DFT results

Q: What does r²SCAN+rVV10 give for a Si atom (in Cl2Si; bonded to 2 Cl, and to 2 O of the surface) of the adsorbed product of the step SiCl3* → SiCl2* + Cl* (earlier: Si2Cl6 dissociates at its bond to SiCl3; SiCl3 = trichlorosilyl) on bare monoclinic-phase ZrO2 (-111) substrate (coverage 0.75 per nm²) (remark: the product may have lower forms)?
A: The minimum bond distance r_min(Si–Cl) is 2.03 Å, the max. Si-Cl bond distance is 2.05 Å, the shortest Si–O bond length to the surface is 1.59 Å, the maximum Si–O bond distance to the substrate is 1.64 Å and the vertical offset Δz from the highest non-H atom of the pre-adsorption surface is 1.3 Å.

Q: What does r²SCAN give for Ru at the Σ13 (320)[001] symmetric tilt grain boundary in fcc Cu (one solute atom per 0.69 nm²) (remark: only its sign was checked against measurements)?
A: The change in Griffith work of interfacial separation per solute atom (Rice-Wang, negative if embrittling), solute at the energetically preferred site on either fracture surface is 0.07 eV and the change in the Griffith work of interfacial separation due to the solute (most stable site on either fracture surface) is 0.02 J/m².